Compound & System & Functional & Remark & log₁₀(D / cm² s⁻¹) in charge state +2 at 100 °C & log₁₀(D / cm² s⁻¹) in charge state +2 at 200 °C & log₁₀(D / cm² s⁻¹) in charge state +2 at 300 °C & log₁₀(D / cm² s⁻¹) in charge state +2 at 400 °C \\
\hline
an O vacancy in amorphous InGaZnO4 of low density (5.53 g/cm³) & 168-atom sample no. 7 & HISS + transition-state theory with r2SCAN prefactors & a learned potential made the glass; not checked against measurements; the highest saddle's energy is only estimated & -25.3 & -20.2 & -16.8 & -14.4 \\